Computed values

r2SCAN+U predicts that the (010) face of CoFeO(PO4) [No. 62] (terminated by half a layer of Co over O) has a calculated gap at face of 2.16 eV. r2SCAN predicts that the Ba3Si4P6(10-1) surface [No. 11] (terminated by half a layer of Ba over Si) has a tensile surface stress averaged over directions of 0.6 N/m. HSE06 predicts that a missing Si atom in 4H-SiC [No. 186] (2a position with (x, y, z) = (0, 0, 0)) has a transition level above valence band (-3/-4) of 3.12 eV and a transition level below conduction band (-3/-4) of 0.02 eV. r2SCAN gives the ordered FeSe1.5S0.5(100) surface [No. 6] (terminated by Se over Fe) a work function of 5.52 eV. r2SCAN+rVV10 gives the Cu2InAlTe4(103) surface [No. 121] (terminated by half a layer of Cu over Te, from the bulk band edges) an ionization energy of 4.78 eV. r2SCAN+rVV10 with HSE06 band edges gives a F dopant on a Te site in HgCd2Te3 [No. 36] (4a position (0, 0.17, 0.37), optimal growth conditions for forming this defect) a formation energy with Fermi level at valence band top (charge +1) of 0.71 eV, a formation energy with Fermi level at valence band top (charge -1) of 2.25 eV, a formation energy with Fermi level at valence band top (charge -2) of 3.83 eV and a formation energy with Fermi level at valence band top (charge -3) of 4.99 eV. r2SCAN gives the (21-30) surface of Pr4NS3Cl3 [P63mc] (ending in Cl (out of SCl) over SCl (out of PrNSCl), half a plane of Pr, half a plane of Pr, SCl, half a plane of Pr, PrN (out of PrNSCl), S (out of SCl) and SCl) a surface energy of 0.38 J/m2. r2SCAN with HSE06 band edges gives a K dopant on a Ba site in ordered Ba0.25Sr0.75F2 [No. 221] (Δμ at the growth limit of lowest defect ΔHf) (remark: further charges may be stable) a formation energy with Fermi level at valence band top (charge 0) of 0.31 eV and a formation energy with Fermi level at valence band top (charge -1) of 2.73 eV.